Simulation summary

formula & space group & theory & remark & highest zone-center phonon frequency [cm-1] \\
\hline
tetragonal K$_{6}$Au$_{4}$BrCl & I4/mmm & MACE-MPA-0 (machine-learned potential) & without LO-TO splitting & 137 \\